{"compound": "tetragonal Sr2TiO4 (001) with a tetragonal ZnSnP2 (100) overlayer", "method": "r2SCAN+rVV10", "interfacial work of separation [J/m2]": 0.34, "minimum distance across the interface d_min [angstrom]": 1.66, "interface dipole barrier [eV]": 3.23}